First-principles data

HfVGe4 in C2/m, monoclinic was studied in r2SCAN (remark: without LO-TO splitting), where its top zone-centre optical mode equals 244 cm⁻¹. Within rVV10, Ti4S5Te3 in P3m1, trigonal (uniaxial strain ε = +1.2% along [11-20]) is found to have a DOS within ~0.4 eV of E_F of 0.571 states/eV per atom, a ΔE vs. the undeformed cell of 0.796 meV/atom and a uniaxial tensile stress (negative in compression) of 0.962 GPa.